Relaxed structures from a DFT study of Ag at the coincidence interface of Rh(111) with Si-terminated 3C-SiC(111)

They can include metastable forms and reference structures, such as a clean host or a free molecule. Learned potentials proposed many of the starting structures, and made any amorphous part.

A periodic cell (AgC36Rh83Si36), relaxed in r2SCAN with the first 30 atoms held:
156
Lattice="8.0618 4.6545 0 -8.0618 4.6545 0 0 0 25.4217" pbc="T T T"
Si -5.378 3.107 21.382
Si -0.003 3.106 21.382
Si 5.372 3.107 21.382
Si -2.696 4.651 21.382
Si 2.679 4.651 21.382
Si 8.053 4.651 21.382
Si -5.375 6.2 21.382
Si 0 6.201 21.382
Si 5.374 6.201 21.382
C -4.483 4.653 21.872
C 0.892 4.653 21.872
C 6.267 4.653 21.872
C 0.892 1.55 22.005
C -1.796 3.102 22.023
C 3.579 3.101 22.023
C -1.795 6.204 22.005
C 3.579 6.204 22.005
C 0.892 7.756 22.023
Rh -3.145 2.312 23.864
Rh -0.437 2.327 23.864
Rh 2.23 2.311 23.864
Rh -7.18 4.664 23.864
Rh -4.483 4.653 23.932
Rh -1.805 4.665 23.864
Rh 0.892 4.653 23.932
Rh 3.57 4.665 23.864
Rh 6.267 4.653 23.932
Rh -3.124 6.982 23.864
Rh -0.458 6.966 23.864
Rh 2.251 6.982 23.864
Rh 0.893 1.552 0.595
Rh -1.794 6.207 0.596
Rh 3.58 6.206 0.596
Rh -1.799 1.565 0.658
Rh -5.835 3.869 0.657
Rh -3.123 3.876 0.658
Rh -0.461 3.868 0.659
Rh 2.251 3.875 0.657
Rh 4.915 3.868 0.658
Rh -4.486 6.219 0.657
Rh 0.889 6.218 0.658
Rh -0.436 8.53 0.657
Rh -0.448 0.778 2.821
Rh -4.478 3.102 2.821
Rh 0.895 3.103 2.821
Rh -5.824 5.431 2.824
Rh -3.134 5.431 2.821
Rh -0.45 5.431 2.824
Rh 2.241 5.435 2.83
Rh 4.924 5.431 2.824
Rh -1.794 7.755 2.828
Rh -1.79 3.102 2.861
Rh 3.582 3.104 2.851
Rh 0.894 7.756 2.851
Rh -3.139 2.33 5.031
Rh -0.45 2.328 5.027
Rh 2.237 2.33 5.025
Rh -7.165 4.658 5.023
Rh -4.478 4.656 5.026
Rh -1.791 4.66 5.03
Rh 0.895 4.654 5.031
Rh 3.587 4.656 5.029
Rh 6.271 4.657 5.029
Rh -3.13 6.983 5.022
Rh -0.447 6.985 5.028
Rh 2.24 6.977 5.023
Rh -1.784 1.554 7.221
Rh 0.878 1.563 7.208
Rh -5.826 3.869 7.185
Rh -3.152 3.882 7.231
Rh -0.453 3.891 7.22
Rh 2.234 3.867 7.226
Rh 4.929 3.889 7.219
Rh -4.454 6.217 7.191
Rh -1.789 6.213 7.234
Rh 0.907 6.202 7.219
Rh 3.582 6.203 7.235
Rh -0.446 8.535 7.224
Rh -0.481 0.759 9.426
Rh -4.465 3.088 9.427
Rh -1.788 3.103 9.383
Rh 0.874 3.146 9.416
Rh 3.604 3.14 9.386
Rh -3.1 5.414 9.434
Rh -0.431 5.434 9.421
Rh 2.231 5.417 9.426
Rh 4.944 5.435 9.421
Rh 0.881 7.728 9.381
Rh -1.799 7.773 9.425
Ag -5.793 5.426 9.451
Rh -3.107 2.316 11.585
Rh -0.422 2.346 11.58
Rh 2.255 2.338 11.643
Rh -1.787 4.649 11.584
Rh -7.171 4.66 11.644
Rh 3.573 4.662 11.592
Rh -3.137 7.002 11.585
Rh -0.431 6.973 11.589
Rh 2.251 7.012 11.577
Rh 0.905 4.661 11.759
Rh 6.275 4.656 11.75
Rh -4.44 4.643 11.874
Si -2.724 1.596 13.803
Si 2.647 1.606 13.824
Si -0.032 3.053 13.803
Si -8.019 4.652 13.819
Si -2.641 4.654 13.803
Si 2.735 4.651 13.804
Si -0.036 6.25 13.804
Si -2.724 7.709 13.804
Si 2.648 7.709 13.808
C -4.491 4.657 14.357
C 0.889 4.653 14.353
C 6.26 4.653 14.355
C 0.883 1.55 14.513
C -1.799 3.102 14.499
C 3.578 3.106 14.512
C -1.8 6.204 14.5
C 3.574 6.206 14.501
C 0.885 7.754 14.506
Si -4.487 4.655 16.319
Si 0.89 4.653 16.317
Si 6.262 4.654 16.319
Si 0.887 1.551 16.374
Si -1.798 3.102 16.365
Si 3.577 3.104 16.373
Si -1.799 6.205 16.366
Si 3.576 6.205 16.366
Si 0.888 7.755 16.37
C -0.91 1.541 16.969
C -3.596 3.113 16.965
C 1.779 3.113 16.97
C -6.265 4.653 16.968
C -0.89 4.654 16.966
C 4.484 4.656 16.97
C -3.595 6.194 16.968
C 1.779 6.194 16.968
C -0.91 7.766 16.968
Si -0.907 1.543 18.863
Si -3.593 3.11 18.861
Si 1.781 3.109 18.863
Si -6.267 4.653 18.863
Si -0.892 4.653 18.86
Si 4.482 4.655 18.863
Si -3.593 6.197 18.862
Si 1.782 6.197 18.862
Si -0.906 7.763 18.862
C -2.7 1.564 19.476
C 2.676 1.563 19.475
C -0.014 3.09 19.475
C -8.053 4.652 19.475
C -2.678 4.652 19.475
C 2.696 4.652 19.476
C -0.012 6.217 19.475
C -2.701 7.744 19.475
C 2.674 7.744 19.475

A periodic cell (AgC36Rh83Si36), relaxed in r2SCAN with the first 30 atoms held:
156
Lattice="8.0618 4.6545 0 -8.0618 4.6545 0 0 0 25.4217" pbc="T T T"
Si -5.378 3.107 21.382
Si -0.003 3.106 21.382
Si 5.372 3.107 21.382
Si -2.696 4.651 21.382
Si 2.679 4.651 21.382
Si 8.053 4.651 21.382
Si -5.375 6.2 21.382
Si 0 6.201 21.382
Si 5.374 6.201 21.382
C -4.483 4.653 21.872
C 0.892 4.653 21.872
C 6.267 4.653 21.872
C 0.892 1.55 22.005
C -1.796 3.102 22.023
C 3.579 3.101 22.023
C -1.795 6.204 22.005
C 3.579 6.204 22.005
C 0.892 7.756 22.023
Rh -3.145 2.312 23.864
Rh -0.437 2.327 23.864
Rh 2.23 2.311 23.864
Rh -7.18 4.664 23.864
Rh -4.483 4.653 23.932
Rh -1.805 4.665 23.864
Rh 0.892 4.653 23.932
Rh 3.57 4.665 23.864
Rh 6.267 4.653 23.932
Rh -3.124 6.982 23.864
Rh -0.458 6.966 23.864
Rh 2.251 6.982 23.864
Rh 0.892 1.553 0.594
Rh -1.797 6.207 0.595
Rh 3.579 6.206 0.595
Rh -1.799 1.565 0.656
Rh -5.836 3.868 0.657
Rh -3.125 3.876 0.657
Rh -0.462 3.87 0.657
Rh 2.25 3.876 0.656
Rh 4.913 3.868 0.657
Rh -4.488 6.219 0.656
Rh 0.886 6.219 0.656
Rh -0.437 8.532 0.657
Rh -0.454 0.777 2.829
Rh -4.482 3.107 2.828
Rh 0.891 3.102 2.818
Rh -5.829 5.432 2.82
Rh -3.137 5.432 2.819
Rh -0.451 5.43 2.829
Rh 2.237 5.434 2.82
Rh 4.921 5.433 2.819
Rh -1.794 7.756 2.818
Rh -1.795 3.103 2.853
Rh 3.579 3.103 2.853
Rh 0.892 7.758 2.853
Rh -3.14 2.329 5.028
Rh -0.451 2.329 5.028
Rh 2.233 2.331 5.021
Rh -7.166 4.658 5.027
Rh -4.483 4.65 5.021
Rh -1.796 4.658 5.028
Rh 0.886 4.659 5.021
Rh 3.581 4.659 5.021
Rh 6.271 4.66 5.021
Rh -3.139 6.981 5.021
Rh -0.455 6.987 5.027
Rh 2.234 6.98 5.028
Rh -1.782 1.553 7.218
Rh 0.903 1.56 7.243
Rh -5.827 3.887 7.22
Rh -3.149 3.873 7.218
Rh -0.457 3.896 7.218
Rh 2.208 3.89 7.178
Rh 4.942 3.903 7.178
Rh -4.476 6.183 7.178
Rh -1.805 6.216 7.243
Rh 0.895 6.208 7.219
Rh 3.578 6.197 7.243
Rh -0.455 8.535 7.219
Rh -0.455 0.767 9.419
Rh -4.492 3.115 9.418
Rh -1.795 3.106 9.387
Rh 0.843 3.121 9.412
Ag 3.578 3.107 9.38
Rh -5.828 5.403 9.423
Rh -3.128 5.384 9.414
Rh -0.44 5.436 9.418
Rh 2.211 5.451 9.423
Rh 4.959 5.469 9.412
Rh -1.769 7.774 9.422
Rh 0.89 7.761 9.389
Rh -3.128 2.321 11.595
Rh -0.448 2.349 11.594
Rh 2.254 2.321 11.625
Rh 3.559 4.65 11.623
Rh -7.196 4.655 11.594
Rh -1.812 4.655 11.594
Rh -3.138 7.01 11.623
Rh -0.435 6.967 11.595
Rh 2.245 7.012 11.594
Rh -4.483 4.667 11.722
Rh 0.898 4.658 11.718
Rh 6.261 4.657 11.718
Si -2.719 1.596 13.807
Si 2.654 1.594 13.815
Si -0.029 3.055 13.808
Si -8.014 4.653 13.809
Si -2.638 4.654 13.808
Si 2.735 4.657 13.816
Si -0.03 6.25 13.809
Si -2.714 7.709 13.816
Si 2.657 7.711 13.81
C -4.482 4.653 14.358
C 0.892 4.653 14.359
C 6.266 4.654 14.359
C 0.89 1.549 14.508
C -1.795 3.102 14.505
C 3.579 3.102 14.51
C -1.794 6.204 14.508
C 3.579 6.207 14.508
C 0.892 7.756 14.506
Si -4.482 4.653 16.321
Si 0.891 4.653 16.321
Si 6.266 4.654 16.321
Si 0.891 1.55 16.37
Si -1.796 3.102 16.369
Si 3.579 3.102 16.373
Si -1.795 6.204 16.37
Si 3.579 6.206 16.37
Si 0.892 7.756 16.37
C -0.906 1.54 16.971
C -3.593 3.112 16.971
C 1.781 3.112 16.971
C -6.262 4.653 16.97
C -0.888 4.653 16.971
C 4.487 4.654 16.971
C -3.592 6.194 16.971
C 1.781 6.194 16.97
C -0.906 7.766 16.97
Si -0.904 1.542 18.863
Si -3.591 3.109 18.863
Si 1.783 3.109 18.863
Si -6.266 4.653 18.863
Si -0.891 4.653 18.863
Si 4.483 4.654 18.863
Si -3.591 6.197 18.864
Si 1.783 6.197 18.863
Si -0.904 7.763 18.863
C -2.698 1.563 19.477
C 2.677 1.563 19.477
C -0.012 3.089 19.477
C -8.052 4.652 19.477
C -2.677 4.652 19.477
C 2.697 4.652 19.477
C -0.01 6.217 19.477
C -2.699 7.744 19.477
C 2.675 7.744 19.477

A periodic cell (AgC36Rh83Si36), relaxed in r2SCAN with the first 30 atoms held:
156
Lattice="8.0618 4.6545 0 -8.0618 4.6545 0 0 0 25.4217" pbc="T T T"
Si -5.378 3.107 21.382
Si -0.003 3.106 21.382
Si 5.372 3.107 21.382
Si -2.696 4.651 21.382
Si 2.679 4.651 21.382
Si 8.053 4.651 21.382
Si -5.375 6.2 21.382
Si 0 6.201 21.382
Si 5.374 6.201 21.382
C -4.483 4.653 21.872
C 0.892 4.653 21.872
C 6.267 4.653 21.872
C 0.892 1.55 22.005
C -1.796 3.102 22.023
C 3.579 3.101 22.023
C -1.795 6.204 22.005
C 3.579 6.204 22.005
C 0.892 7.756 22.023
Rh -3.145 2.312 23.864
Rh -0.437 2.327 23.864
Rh 2.23 2.311 23.864
Rh -7.18 4.664 23.864
Rh -4.483 4.653 23.932
Rh -1.805 4.665 23.864
Rh 0.892 4.653 23.932
Rh 3.57 4.665 23.864
Rh 6.267 4.653 23.932
Rh -3.124 6.982 23.864
Rh -0.458 6.966 23.864
Rh 2.251 6.982 23.864
Rh 0.891 1.552 0.595
Rh -1.796 6.207 0.595
Rh 3.579 6.207 0.595
Rh -1.8 1.564 0.655
Rh -5.836 3.869 0.656
Rh -3.125 3.876 0.656
Rh -0.462 3.868 0.652
Rh 2.249 3.876 0.652
Rh 4.913 3.868 0.655
Rh -4.487 6.219 0.655
Rh 0.887 6.219 0.652
Rh -0.438 8.531 0.655
Rh -0.451 0.778 2.82
Rh -4.482 3.103 2.82
Rh -1.794 3.104 2.848
Rh 0.891 3.103 2.818
Rh 3.578 3.104 2.848
Rh -5.828 5.431 2.821
Rh -3.138 5.433 2.821
Rh -0.453 5.432 2.819
Rh 2.236 5.432 2.82
Rh 4.921 5.432 2.82
Rh -1.796 7.757 2.819
Rh 0.891 7.757 2.848
Rh -3.143 2.33 5.026
Rh -0.454 2.326 5.019
Rh 2.235 2.33 5.018
Rh -7.168 4.661 5.026
Rh -4.483 4.656 5.022
Rh -1.796 4.657 5.018
Rh 0.891 4.656 5.022
Rh 3.583 4.657 5.019
Rh 6.266 4.656 5.021
Rh -3.138 6.98 5.026
Rh -0.455 6.987 5.018
Rh 2.235 6.983 5.018
Rh 0.891 1.546 7.219
Rh -1.784 1.552 7.209
Rh -5.829 3.887 7.212
Rh -3.142 3.879 7.211
Rh -0.456 3.89 7.204
Rh 2.23 3.875 7.203
Rh 4.918 3.895 7.211
Rh -4.479 6.209 7.211
Rh -1.802 6.213 7.219
Rh 0.9 6.209 7.203
Rh 3.585 6.213 7.219
Rh -0.462 8.528 7.21
Rh -0.458 0.764 9.41
Rh -4.486 3.122 9.403
Rh -1.787 3.107 9.383
Rh 0.88 3.099 9.371
Rh 3.574 3.116 9.384
Rh -5.813 5.428 9.404
Rh -3.153 5.425 9.404
Rh -0.454 5.447 9.372
Rh 2.246 5.43 9.371
Rh 4.938 5.438 9.41
Rh -1.807 7.773 9.409
Rh 0.885 7.753 9.383
Rh -3.129 2.315 11.586
Rh -0.456 2.338 11.594
Rh 2.263 2.288 11.571
Rh -7.193 4.659 11.585
Rh -1.85 4.657 11.57
Rh 3.576 4.654 11.595
Rh -3.129 7.007 11.585
Rh -0.446 6.988 11.596
Rh 2.259 7.035 11.569
Rh -4.484 4.66 11.72
Ag 0.891 4.66 11.692
Rh 6.265 4.66 11.743
Si -2.72 1.6 13.807
Si 2.654 1.599 13.805
Si -0.031 3.054 13.827
Si -8.009 4.654 13.808
Si -2.635 4.655 13.806
Si 2.739 4.654 13.826
Si -0.032 6.254 13.826
Si -2.718 7.708 13.809
Si 2.657 7.707 13.806
C -4.482 4.654 14.351
C 0.892 4.654 14.402
C 6.267 4.654 14.35
C 0.893 1.548 14.51
C -1.798 3.103 14.509
C 3.581 3.1 14.509
C -1.798 6.206 14.51
C 3.581 6.207 14.51
C 0.894 7.759 14.509
Si -4.483 4.654 16.319
Si 0.892 4.654 16.332
Si 6.266 4.654 16.319
Si 0.894 1.551 16.374
Si -1.796 3.104 16.374
Si 3.578 3.1 16.374
Si -1.796 6.204 16.374
Si 3.578 6.206 16.374
Si 0.894 7.756 16.374
C -0.906 1.54 16.97
C -3.594 3.113 16.972
C 1.783 3.11 16.979
C -6.261 4.654 16.972
C -0.891 4.654 16.979
C 4.487 4.653 16.97
C -3.593 6.193 16.972
C 1.784 6.197 16.979
C -0.906 7.767 16.97
Si -0.904 1.543 18.863
Si -3.592 3.11 18.865
Si 1.784 3.107 18.866
Si -6.265 4.653 18.865
Si -0.893 4.653 18.866
Si 4.484 4.653 18.863
Si -3.592 6.196 18.865
Si 1.785 6.199 18.866
Si -0.904 7.764 18.863
C -2.698 1.563 19.477
C 2.677 1.562 19.48
C -0.012 3.089 19.478
C -8.051 4.652 19.477
C -2.678 4.652 19.48
C 2.698 4.652 19.478
C -0.01 6.218 19.478
C -2.699 7.744 19.477
C 2.676 7.745 19.48

A periodic cell (AgC36Rh83Si36), relaxed in r2SCAN with the first 30 atoms held:
156
Lattice="8.0618 4.6545 0 -8.0618 4.6545 0 0 0 25.4217" pbc="T T T"
Si -5.378 3.107 21.382
Si -0.003 3.106 21.382
Si 5.372 3.107 21.382
Si -2.696 4.651 21.382
Si 2.679 4.651 21.382
Si 8.053 4.651 21.382
Si -5.375 6.2 21.382
Si 0 6.201 21.382
Si 5.374 6.201 21.382
C -4.483 4.653 21.872
C 0.892 4.653 21.872
C 6.267 4.653 21.872
C 0.892 1.55 22.005
C -1.796 3.102 22.023
C 3.579 3.101 22.023
C -1.795 6.204 22.005
C 3.579 6.204 22.005
C 0.892 7.756 22.023
Rh -3.145 2.312 23.864
Rh -0.437 2.327 23.864
Rh 2.23 2.311 23.864
Rh -7.18 4.664 23.864
Rh -4.483 4.653 23.932
Rh -1.805 4.665 23.864
Rh 0.892 4.653 23.932
Rh 3.57 4.665 23.864
Rh 6.267 4.653 23.932
Rh -3.124 6.982 23.864
Rh -0.458 6.966 23.864
Rh 2.251 6.982 23.864
Rh 0.888 1.559 0.594
Rh -1.8 6.214 0.596
Rh 3.575 6.214 0.596
Rh -1.804 1.572 0.657
Rh -5.841 3.876 0.658
Rh -3.129 3.884 0.658
Rh -0.465 3.876 0.659
Rh 2.246 3.883 0.657
Rh 4.908 3.876 0.659
Rh -4.491 6.226 0.656
Rh 0.883 6.226 0.657
Rh -0.442 8.538 0.659
Rh -0.458 0.793 2.825
Rh -4.491 3.117 2.823
Rh 0.884 3.117 2.824
Rh -5.835 5.447 2.823
Rh -3.146 5.447 2.824
Rh -0.462 5.446 2.824
Rh 2.228 5.447 2.825
Rh 4.913 5.446 2.823
Rh -1.803 7.771 2.823
Rh -1.803 3.118 2.854
Rh 3.57 3.118 2.855
Rh 0.884 7.771 2.854
Rh -0.463 2.346 5.029
Rh -3.153 2.352 5.025
Rh 2.223 2.351 5.029
Rh -7.181 4.68 5.024
Rh -4.493 4.677 5.028
Rh -1.805 4.678 5.03
Rh 0.88 4.678 5.028
Rh 3.568 4.682 5.029
Rh 6.252 4.676 5.029
Rh -3.151 7 5.026
Rh -0.468 7.004 5.028
Rh 2.223 7.006 5.032
Rh -1.8 1.582 7.212
Rh 0.879 1.58 7.236
Rh -5.842 3.911 7.209
Rh -3.166 3.905 7.216
Rh -0.471 3.92 7.216
Rh 2.213 3.902 7.217
Rh 4.91 3.919 7.209
Rh -4.489 6.234 7.224
Rh -1.812 6.235 7.24
Rh 0.884 6.228 7.217
Rh 3.565 6.234 7.238
Rh -0.47 8.56 7.212
Rh -0.472 0.805 9.42
Rh -1.824 3.148 9.369
Rh -4.51 3.155 9.424
Rh 0.852 3.154 9.394
Rh 3.571 3.151 9.366
Rh -5.825 5.443 9.403
Rh 2.206 5.448 9.424
Rh -3.18 5.453 9.437
Rh -0.454 5.467 9.426
Rh 4.928 5.472 9.409
Rh -1.818 7.81 9.401
Rh 0.875 7.79 9.366
Rh -3.15 2.36 11.596
Rh -0.512 2.391 11.579
Ag 2.201 2.388 11.641
Rh -7.234 4.661 11.57
Rh -1.842 4.688 11.576
Rh 3.553 4.739 11.581
Rh -3.11 7.046 11.568
Rh -0.467 7.028 11.594
Rh 2.215 7.05 11.574
Rh 6.239 4.702 11.715
Rh 0.849 4.741 11.77
Rh -4.514 4.719 11.921
Si -2.711 1.582 13.796
Si -0.026 3.044 13.797
Si -8.008 4.632 13.794
Si -2.611 4.633 13.811
Si 2.745 4.642 13.799
Si -0.027 6.244 13.797
Si -2.701 7.695 13.793
Si 2.663 7.676 13.809
Si -5.363 6.177 13.89
C 0.9 4.639 14.348
C -4.453 4.602 14.386
C 6.275 4.639 14.358
C 0.91 1.532 14.489
C -1.782 3.081 14.508
C 3.586 3.075 14.491
C -1.786 6.191 14.504
C 3.59 6.182 14.507
C 0.899 7.742 14.504
Si -4.469 4.63 16.339
Si 0.897 4.644 16.313
Si 6.273 4.641 16.314
Si 0.899 1.539 16.365
Si -1.785 3.088 16.37
Si 3.586 3.089 16.366
Si -1.787 6.194 16.367
Si 3.586 6.189 16.369
Si 0.897 7.743 16.367
C -0.896 1.527 16.966
C -3.582 3.093 16.975
C 1.787 3.101 16.963
C -6.254 4.641 16.966
C -0.881 4.642 16.967
C 4.493 4.639 16.966
C -3.586 6.181 16.967
C 1.788 6.183 16.967
C -0.899 7.756 16.968
Si -0.898 1.534 18.861
Si -3.586 3.099 18.867
Si 1.787 3.102 18.86
Si -6.262 4.646 18.863
Si -0.886 4.647 18.861
Si 4.487 4.644 18.861
Si -3.586 6.19 18.863
Si 1.787 6.189 18.861
Si -0.9 7.756 18.862
C -2.692 1.554 19.474
C 2.68 1.557 19.474
C -0.008 3.083 19.474
C -8.048 4.646 19.475
C -2.673 4.645 19.475
C 2.701 4.646 19.474
C -0.007 6.211 19.474
C -2.695 7.737 19.475
C 2.679 7.737 19.475

A slab (AgC36Rh84Si36, net moment 4.3 μB), relaxed in r2SCAN with the first 30 atoms held:
157
Lattice="8.0618 4.6545 0 -8.0618 4.6545 0 0 0 36.14" pbc="T T F"
Si -5.377 3.107 14.035
Si -0.003 3.106 14.035
Si 5.372 3.107 14.035
Si -2.696 4.651 14.035
Si 2.679 4.651 14.035
Si 8.054 4.651 14.035
Si -5.374 6.2 14.035
Si 0 6.201 14.035
Si 5.375 6.201 14.035
C -4.483 4.653 14.525
C 0.892 4.653 14.525
C 6.267 4.653 14.525
C 0.892 1.55 14.658
C -1.795 3.102 14.677
C 3.579 3.101 14.677
C -1.795 6.204 14.658
C 3.579 6.204 14.658
C 0.892 7.756 14.677
Rh -3.145 2.312 16.517
Rh -0.436 2.327 16.517
Rh 2.23 2.311 16.517
Rh -7.179 4.664 16.517
Rh -1.804 4.665 16.517
Rh 3.57 4.665 16.517
Rh -3.123 6.982 16.517
Rh -0.457 6.966 16.517
Rh 2.251 6.982 16.517
Rh -4.483 4.653 16.585
Rh 0.892 4.653 16.585
Rh 6.267 4.653 16.585
Ag -6.282 4.648 4.503
Si -2.687 1.558 6.482
Si -5.406 3.147 6.464
Si 0.001 3.092 6.517
Si -8.011 4.652 6.464
Si -2.7 4.653 6.517
Si 2.676 4.653 6.483
Si -5.405 6.159 6.464
Si 0.001 6.214 6.518
Si -2.688 7.748 6.483
C 3.569 3.084 7.046
C 6.286 4.653 7.04
C 3.569 6.221 7.045
C 0.888 1.557 7.14
C -1.795 3.102 7.096
C -4.475 4.653 7.136
C 0.891 4.653 7.091
C -1.795 6.204 7.095
C 0.888 7.749 7.142
Si 0.891 1.551 9.02
Si -1.796 3.099 9.005
Si 3.575 3.094 8.977
Si -4.481 4.653 9.015
Si 0.894 4.653 9
Si 6.275 4.653 8.972
Si -1.796 6.206 9.004
Si 3.575 6.212 8.977
Si 0.891 7.754 9.021
C -0.905 1.545 9.613
C -3.589 3.099 9.613
C 1.79 3.106 9.614
C -6.271 4.653 9.629
C -0.897 4.653 9.61
C 4.478 4.653 9.576
C -3.588 6.206 9.613
C 1.791 6.199 9.614
C -0.905 7.76 9.614
Si -0.903 1.545 11.514
Si -3.589 3.1 11.513
Si 1.79 3.105 11.514
Si -6.271 4.653 11.52
Si -0.897 4.653 11.513
Si 4.478 4.653 11.498
Si -3.588 6.205 11.513
Si 1.79 6.2 11.514
Si -0.904 7.76 11.514
C -2.697 1.557 12.12
C 2.679 1.561 12.125
C -0.01 3.091 12.12
C -8.055 4.652 12.125
C -2.681 4.652 12.12
C 2.698 4.652 12.12
C -0.008 6.215 12.12
C -2.699 7.75 12.12
C 2.678 7.745 12.125
Rh 0.892 1.55 18.67
Rh -1.798 1.563 18.736
Rh -5.835 3.868 18.736
Rh -3.125 3.873 18.736
Rh -0.46 3.868 18.736
Rh 2.25 3.873 18.736
Rh 4.914 3.868 18.736
Rh -4.485 6.218 18.736
Rh -1.795 6.204 18.67
Rh 0.889 6.218 18.736
Rh 3.579 6.204 18.67
Rh -0.438 8.528 18.736
Rh -0.45 0.775 20.903
Rh -4.481 3.1 20.903
Rh -1.794 3.102 20.933
Rh 0.893 3.1 20.903
Rh 3.581 3.102 20.933
Rh -5.827 5.429 20.904
Rh -3.137 5.429 20.903
Rh -0.452 5.429 20.904
Rh 2.237 5.429 20.903
Rh 4.922 5.429 20.904
Rh -1.794 7.754 20.903
Rh 0.894 7.756 20.933
Rh -3.139 2.327 23.107
Rh -0.449 2.324 23.107
Rh 2.235 2.327 23.107
Rh -7.166 4.655 23.107
Rh -4.481 4.653 23.11
Rh -1.792 4.655 23.107
Rh 0.894 4.653 23.11
Rh 3.583 4.655 23.107
Rh 6.268 4.653 23.11
Rh -3.136 6.978 23.107
Rh -0.452 6.981 23.107
Rh 2.238 6.978 23.107
Rh -1.793 1.55 25.315
Rh 0.894 1.55 25.309
Rh -5.824 3.878 25.314
Rh -3.138 3.877 25.315
Rh -0.449 3.878 25.314
Rh 2.237 3.877 25.315
Rh 4.925 3.878 25.314
Rh -4.48 6.204 25.315
Rh -1.793 6.205 25.309
Rh 0.894 6.204 25.315
Rh 3.582 6.205 25.309
Rh -0.451 8.532 25.315
Rh -0.447 0.776 27.492
Rh -4.48 3.102 27.492
Rh -1.792 3.102 27.493
Rh 0.895 3.102 27.492
Rh 3.583 3.102 27.493
Rh -5.823 5.43 27.492
Rh -3.134 5.43 27.492
Rh -0.449 5.43 27.492
Rh 2.24 5.43 27.492
Rh 4.926 5.431 27.492
Rh -1.792 7.756 27.492
Rh 0.895 7.757 27.493
Rh -3.139 2.324 29.645
Rh -0.449 2.325 29.645
Rh 2.236 2.325 29.645
Rh -7.169 4.654 29.645
Rh -4.481 4.653 29.645
Rh -1.794 4.654 29.645
Rh 0.894 4.653 29.645
Rh 3.58 4.654 29.645
Rh 6.268 4.653 29.645
Rh -3.136 6.979 29.645
Rh -0.451 6.979 29.645
Rh 2.238 6.979 29.645
